We ran r²SCAN on Ir2ScY2 in P4/mbm and found that its ε′(633 nm) is 0.14 and its absorptive part ε2 of the complex permittivity for 633 nm light is 22.
When Cu3Pt4Si in I4/mmm is calculated with r²SCAN, the ε′(633 nm) is -3.6 and the absorptive part ε2 of the complex permittivity for 633 nm light is 22.
We ran r²SCAN on AlZrMg14 in Amm2 and found that its ε′(633 nm) is -25 and its absorptive part ε2 of the complex permittivity for 633 nm light is 20.
When SnRu2Ca2Si in P4mm is calculated with r²SCAN, the ε′(633 nm) is 5.0 and the absorptive part ε2 of the complex permittivity for 633 nm light is 15.
We ran r²SCAN on Al2AuPt2 in P4/mbm and found that its ε′(633 nm) is 1.5 and its absorptive part ε2 of the complex permittivity for 633 nm light is 19.
When YMgNiZn in F-43m is calculated with r²SCAN, the ε′(633 nm) is -7.0 and the absorptive part ε2 of the complex permittivity for 633 nm light is 10.
When ZnTa4SiC2 in P-6m2 is calculated with r²SCAN, the ε′(633 nm) is 1.9 and the absorptive part ε2 of the complex permittivity for 633 nm light is 19.
We ran r²SCAN on Al2MgLa3 in P-3m1 and found that its ε′(633 nm) is -0.68 and its absorptive part ε2 of the complex permittivity for 633 nm light is 25.
We ran r²SCAN on Pd2Y in P6/mmm and found that its ε′(633 nm) is 8.5 and its absorptive part ε2 of the complex permittivity for 633 nm light is 23.
We ran r²SCAN on Zn4RuMg in Immm and found that its ε′(633 nm) is 9.1 and its absorptive part ε2 of the complex permittivity for 633 nm light is 18.
We ran r2SCAN+rVV10 on BiSn5Se6 in C2/m and found that its ε′(633 nm) is 13 and its absorptive part ε2 of the complex permittivity for 633 nm light is 42.
When ScNiRhPt in Pmmm is calculated with r²SCAN, the ε′(633 nm) is 4.0 and the absorptive part ε2 of the complex permittivity for 633 nm light is 22.
We ran r²SCAN on Hf3Pd4 in R-3 and found that its ε′(633 nm) is -2.3 and its absorptive part ε2 of the complex permittivity for 633 nm light is 14.
When KSr2Nb3O9 in P-3m1 is calculated with r²SCAN, the ε′(633 nm) is -0.31 and the absorptive part ε2 of the complex permittivity for 633 nm light is 0.23.
When GaZnEu2 in Fm-3m is calculated with r²SCAN, the ε′(633 nm) is 0.53 and the absorptive part ε2 of the complex permittivity for 633 nm light is 17.
We ran r²SCAN on Heusler InCu2Y and found that its ε′(633 nm) is 3.6 and its absorptive part ε2 of the complex permittivity for 633 nm light is 17.
We ran r²SCAN on AlMnCrW in F-43m and found that its ε′(633 nm) is 22 and its absorptive part ε2 of the complex permittivity for 633 nm light is 25.
We ran r²SCAN on RuFeYB2 in I-4m2 and found that its ε′(633 nm) is 4.6 and its absorptive part ε2 of the complex permittivity for 633 nm light is 15.
We ran r²SCAN on AlZn2Ag in Pmmm and found that its ε′(633 nm) is -27 and its absorptive part ε2 of the complex permittivity for 633 nm light is 25.
We ran r²SCAN on Ag2Mg3Y in P6/mmm and found that its ε′(633 nm) is -7.1 and its absorptive part ε2 of the complex permittivity for 633 nm light is 13.
We ran r²SCAN on La3Ca3Si4 in Amm2 and found that its ε′(633 nm) is 7.4 and its absorptive part ε2 of the complex permittivity for 633 nm light is 18.
When Ta4BS5 in C2/m is calculated with r²SCAN, the ε′(633 nm) is 15 and the absorptive part ε2 of the complex permittivity for 633 nm light is 13.
We ran r²SCAN on AuCu4Ti in F-43m and found that its ε′(633 nm) is 2.7 and its absorptive part ε2 of the complex permittivity for 633 nm light is 24.
We ran r²SCAN on ZnAuY in Pnma and found that its ε′(633 nm) is -8.7 and its absorptive part ε2 of the complex permittivity for 633 nm light is 12.